According to r2SCAN, an O atom (bonded to 4 Zn; 3.03 Å from the defect) at interstitial H (charge -1; as a hydroxyl; nearest metals Zn at 2.2 Å, Zn at 2.4 Å, Zn at 2.4 Å, Zn at 2.5 Å and Zn at 2.6 Å) in a-Ga-Zn-O (cation ratio Ga:Zn = 1:2) (remark: such values missed their lab check; a learned potential made the glass; metals trap two of the electrons, and in HSE06 such forms are almost never as stable as charge +1; includes a lasting rearrangement of the glass; the sign means little, as η is near 1) has a quadrupole coupling C_Q of ¹⁷O of 1.94 MHz and a field-gradient asymmetry η of 0.98.
According to PBEsol, randomly placed W atoms on Al sites in ScAl3 in Pm-3m (Al-site fraction 16%, overall site fraction 12.0/100) has a density of 4.93 g/cm³ and a volume change from the perfect crystal with as many sites (uncertain by 0.5 points or more) of 0.1 %.
At the ωB97M-V//r2SCAN+rVV10 level, the reaction O-SnI3* + H2O → O-SnI2(OH)* + HI (co-reactant's ligand exchange; following O-H* + SnI4 → O-SnI3* + HI; the grafted Sn is bonded to two O of the surface; one surface proton has also moved) on hydroxylated wurtzite ZnO(0001) with 5.6 bridging OH/nm² (in-plane supercell area 1.08 nm²) (remark: not checked against measurements; the polar slab has an unscreened field) shows an adsorption energy before reaction (negative if bound) of -1.31 eV and a reaction energy (from the separated reactants to the separated products, at the best site found) of 0.96 eV.
At the transition-state theory on r2SCAN+rVV10 level, a single In adatom on Re(0001) (remark: this method missed its lab check on barriers) shows a rate per path of hopping in the easiest direction (25 °C) of 1.8e+10 s⁻¹ and a rate per path of hopping in the easiest direction (100 °C) of 4.4e+10 s⁻¹.
According to r2SCAN, N on O's site with added H near the interface of amorphous SiO2 on β-Ga2O3(-201) (3.1 Å from interface 1 on the β-Ga2O3 side) (remark: one site in one model; the passivant doesn't stay bonded at the defect; not checked against measurements) has a binding energy (positive if bound) relative to a free H atom (charge +1 before and after) of 4.29 eV and a binding energy (positive if bound) relative to a free H atom (Fermi level at the VBM of β-Ga2O3) of 4.39 eV.
According to r2SCAN molecular dynamics, the recoil ejection of OH from the surface of monoclinic HfO2(-111), initially bare, with 0.8 HBr per nm² added (T = 0 K, supercell area 1.31 nm², one trajectory following a 7.527 eV outward normal recoil of the whole OH species, with its O atom 1.11 Å deeper than the topmost atom and 2 O–Hf bonds to the surface) has a magnetic moment within the OH's atomic spheres (at 69.89 fs) of 0.53 μB.
At the r2SCAN level, an O atom (bonded to 3 In and 1 Zn; 3.86 Å from the defect) at interstitial H (charge +1; as a hydroxyl; nearest metals Ga at 2.4 Å, Zn at 2.5 Å, In at 2.6 Å, In at 3.1 Å and Zn at 3.1 Å) in amorphous InGaZnO4 (cooled at 3 K/ps) (remark: such values missed their lab check; a learned potential made the glass) shows a quadrupole coupling C_Q of ¹⁷O of 1.64 MHz and a field-gradient asymmetry η of 0.77.
According to PBEsol on HSE06 geometries, a W interstitial in α-Al2O3 (charge +2, spin 1, about S6 symmetry, nucleus: W with 6 O at 2.08 Å and 2 Al at 2.31 Å, part of the defect and with the most spin) (remark: transition-metal guests' couplings missed their lab check; much of the isotropic part may be the PAW potential's error; the PAW potential made test molecules' isotropic parts too large; the orbital term is left out, and may be large; the isotropic part lacks core polarization) has an isotropic ¹⁸³W hyperfine coupling a of -137 MHz.
According to r2SCAN, an O atom (bonded to 2 Ga and 1 Zn; 3.54 Å from the defect) at an O vacancy holding one H (charge +1; as H on metal; the missing O was bonded to 2 Ga and 1 Zn; nearest metals Ga at 1.7 Å, Zn at 3.0 Å, Ga at 3.0 Å, Ga at 3.2 Å and Ga at 3.5 Å) in a-Ga-Zn-O (cation ratio Ga:Zn = 2:1) (remark: not checked against measurements; a learned potential made the glass; includes a lasting rearrangement of the glass; without the cell's charged background, about 0.2 eV higher per unit of positive charge; with the core hole its sign may differ) has an initial-state O 1s binding-energy shift (relative to its element's mean in the defect-free film) of 0.27 eV and an initial-state O 1s binding-energy shift (relative to the same atom without the defect) of 0.10 eV.
According to ωB97M-V//ωB97X-D3(BJ), the gas-phase ligand exchange Cu(dmap)2 + SiH(CH3)3 → CuH(dmap) + Si(CH3)3(OCH(CH2N(CH3)2)(CH3)) (dmap: 1-dimethylamino-2-propoxide) has a Eckart tunneling factor at the highest transition state (100 °C) of 1, a Eckart tunneling factor at the highest transition state (200 °C) of 1, a Eckart tunneling factor at the highest transition state (300 °C) of 1 and a Eckart tunneling factor at the highest transition state (400 °C) of 1.
According to HSE06 ΔSCF on r2SCAN+rVV10 geometries, an I atom (bonded to Zr of the surface; accepting an H bond from O) of reacted HI (split into I (on Zr) and H (on O)) on pristine (-111) facet of m-ZrO2 (areal coverage of 0.75 per square nanometer) (remark: not checked against measurements; other products may be lower) has a core-level I 3d5/2 binding-energy shift (relative to I bonded to H in gaseous HI) of -3.52 eV.
According to LAK on r2SCAN geometries, O-substituted 4H-SiC (P63mc, 6.25% of C atoms replaced, dopant density 3.0×10²¹ cm⁻³) (ordered neutral dopant array, h-type site with 4 silicon neighbours, undoped r2SCAN cell, mirror (m) site symmetry, no spin-orbit coupling) (remark: not checked against measurements; the structure may be peculiar to so small a cell; another form is close in energy, and other methods may prefer it; one dopant per cell can't show mixed charge states) has a number of free carriers per dopant in the host's bands of 0.00.
At the HSE06 on r2SCAN geometries level, an O atom (bonded to 2 In and 2 Zn; 3.08 Å from the defect) at an O vacancy holding one H (charge +1; as H on metal; the missing O was bonded to 2 In and 2 Zn; nearest metals In at 1.8 Å, In at 2.1 Å, Zn at 2.4 Å, Zn at 2.7 Å and Zn at 2.9 Å) in amorphous phase of In-Ga-Zn-O with 5:1:6 cation stoichiometry (remark: such values missed their lab check; a learned potential made the glass; includes a lasting rearrangement of the glass) shows a quadrupole coupling C_Q of ¹⁷O of -2.49 MHz.
At the harmonic transition-state theory on RPBE//rev-vdW-DF2 level, the reaction Ir(hfac)(CO)2* → Ir(CO)2* + hfac* on Ir(111) precovered with 5.0 O per nm² (1.61 nm² cell, hfac: hexafluoroacetylacetonate) (remark: the barrier may be far too high, as the path may not begin at the reactant's lowest pose; DFT didn't follow the whole path; may be too fast, as any rise to the separated fragments isn't counted) shows a log10 of the forward rate constant in s⁻¹ (200 °C) of -10.5, a log10 of the forward rate constant in s⁻¹ (300 °C) of -6.5, a log10 of the forward rate constant in s⁻¹ (400 °C) of -3.7 and a log10 of the reaction probability per collision from the gas (300 °C, if the layer doesn't block it) of -24.4.
According to rev-vdW-DF2, the band of the in-plane vibration of H bonded to three Ru (the lower in wavenumber of 2 such; one mode per cell) at the reacting site after the step MeOH → OMe* + H* (MeOH dissociates at a bond to H) on Ru(0001), with a quarter layer of O in hcp hollows (2×2) (1.0 nm² cell) (remark: not checked against measurements; the product may have lower forms) has an infrared intensity (per cell, field normal to the surface) of 0.0 km/mol.
According to LAK, La on Zr's site in a stack of amorphous ZrO2 between TiN(001) electrodes with 5.2 more O per nm² (2.7 Å from the electrode's outer plane at interface 1, at a site bonded to 1 N + 6 O, 8.6×10¹³ per cm²) (remark: one site in one model; not checked against measurements) has a formation energy at the electrode's Fermi level (against double hcp La and hcp Zr) of 0.42 eV.